* AsSe3Y4 in I4/mmm, no. 139: TM density of states within about 0.4 eV of the Fermi level 0.421 states/eV per atom
* CoFe2Pd8 in C2/m, no. 12: MVS net magnetic moment 1.02 μB per atom
* ordered Sn0.1875Ge0.4375Si0.375 in R3m, no. 160, neutral antisite silicon on the germanium sublattice (site 4 of 7), 48-atom cell: r²SCAN mean outward shift of the defect site's first shell of neighbours -0.042 Å, largest shift of a host atom 0.043 Å
* AlCaGa2Mg, (100)-oriented film, about 11 Å thick, with In for the outermost Al: PBEsol density of states within about 0.2 eV of the Fermi level 0.438 states/eV per atom
* MgSe3Zn2 in I-4m2, no. 119: PET-OMat-S (machine-learned potential) bulk modulus 52 GPa
* Co2Si3, (0001)-oriented film, about 9 Å thick, with Al for the outermost Si: PBEsol work function 3.95 eV
* Y3LuNi16Cd4 in P-43m: MACE-MPA-0 (machine-learned potential) volume 14.5 Å³ per atom
* O5Ru2 in C2/c, no. 15, substitutional carbon on the oxygen site (site 3 of 3), 1 in 20: r2SCAN+D3(BJ) substitution energy 4.49 eV
* CoCuIrRh(11-20) surface in P3m1, no. 156, 5.3 Å film: r²SCAN (remark: doubtful) surface energy 2.50 J/m²
* antiperovskite CNi3Zn, substitutional germanium on the carbon site, 1 in 8: LDA (remark: doubtful: it includes the strain energy of another functional's geometry) substitution energy 1.28 eV
* Rh2Te in P31m, no. 157, neutral tellurium-site vacancy (site 2 of 2), 27-atom cell, Rh-rich: rev-vdW-DF2 (remark: doubtful: it includes the strain energy of another functional's geometry) formation energy 0.81 eV
* As3GeInZn in Cm, no. 8, substitutional bismuth on the zinc site, 1 in 6: optPBE-vdW (remark: doubtful: it includes the strain energy of another functional's geometry) substitution energy 1.73 eV
* Mg2Pt in I4/mcm, no. 140, substitutional thallium on the magnesium site, 1 in 16: PBEsol density of states within about 0.4 eV of the Fermi level 0.324 states/eV per atom
* Ni4Zn in I4/m, (110) surface, 7.8 Å film: PBEsol net magnetic moment 0.32 μB per atom
* FeO6PbSr2 in P21/c, no. 14, neutral hydrogen interstitial, 40-atom cell, from the pure elements: PBEsol (remark: not the ground state; doubtful) formation energy -0.64 eV
* Ca4La2As3O2 in I4/mmm, neutral H interstitial, 44-atom cell: r²SCAN largest shift of a host atom 0.158 Å
* Rb2PoBr6 in Fm-3m: TASK hole mass (harmonic mean over directions) 2.293 m_e
* CoCuPdSn(11-20) surface in P3m1, no. 156, 5.8 Å film: HSE06 density of states within about 0.2 eV of the Fermi level 0.290 states/eV per atom, spin polarisation near the Fermi level 25.41 %, largest spin moment on one atom 2.014 μB
* Fe3GeZr2 in P63/mmc, no. 194, substitutional silicon on the germanium site, 1 in 6: PBEsol density of states within about 0.4 eV of the Fermi level 0.679 states/eV per atom, spin polarisation near the Fermi level -11.19 %, net spin moment of the cell 23.5 μB, largest spin moment on one atom 1.610 μB
* pyrite-type GeN2 in Pa-3, Cl substituting for Ge, 1 in 8: r²SCAN substitution energy 8.14 eV
* AlRh3 in P4/mbm, no. 127, substitutional cadmium on the aluminum site, 1 in 8: MACE-MPA-0 (machine-learned potential) substitution energy 2.76 eV
* Ag6Ba2Sr in P-31m, no. 162: r2SCAN+SOC density of states within about 0.4 eV of the Fermi level 0.392 states/eV per atom
* ordered Ta2Ge0.5Si0.5 in P4/mcc, no. 124: PET-OMat-S (machine-learned potential) volume 16.6 Å³ per atom
* BrClCsKO8 in R3m, no. 160: r²SCAN bulk modulus 18 GPa